- RhAl (Pm-3m), randomly placed interstitial O atoms, 2.8 per 100 lattice sites: PBEsol typical dNN(O–O) 4.44 angstrom, typical shortest O–Al distance for each O atom 1.78 angstrom, typical shortest O–Rh distance for each O atom 2.06 angstrom, typical dNN(Al–Al) 2.94 angstrom, typical shortest Al–Rh distance for each Al atom 2.52 angstrom, typical dNN(Rh–Rh) 2.95 angstrom
- amorphous-phase Mo30Si45O25, prepared by the melt-quenching technique: PBEsol (remark: its elements have begun to separate, so it may depend on the cell's size; a learned potential made the glass) typical distance from O to the nearest atom of the same element 2.56 angstrom, typical O→Mo NN distance 3.41 angstrom, typical O→Si NN distance 1.64 angstrom, typical distance from Mo to the nearest atom of the same element 2.70 angstrom, typical Mo→Si NN distance 2.46 angstrom, typical distance from Si to the nearest atom of the same element 2.51 angstrom
- amorphous-phase Rh65O35, prepared by the melt-quenching technique: PBEsol (remark: a learned potential made the glass) typical distance from O to the nearest atom of the same element 2.63 angstrom, typical O→Rh NN distance 1.96 angstrom, typical distance from Rh to the nearest atom of the same element 2.56 angstrom
- IrAl (Pm-3m), randomly distributed O interstitials, defect-to-lattice-site ratio 6.1:100: PBEsol (remark: a cell changed shape, which a film might not allow; not fully relaxed) typical dNN(O–O) 3.48 angstrom, typical shortest O–Al distance for each O atom 1.81 angstrom, typical shortest O–Ir distance for each O atom 2.05 angstrom, typical dNN(Al–Al) 2.92 angstrom, typical shortest Al–Ir distance for each Al atom 2.51 angstrom, typical dNN(Ir–Ir) 2.93 angstrom